Crystal; Space group; Case; Functional; Remark; ΔV_m [Å³]; Modulus of the transition state's imaginary vibrational frequency [THz]
CoSi2; Fm-3m; Si on Co's site paired with one Co vacancy; DFT-r2SCAN; not checked against measurements; 3.3; 2.6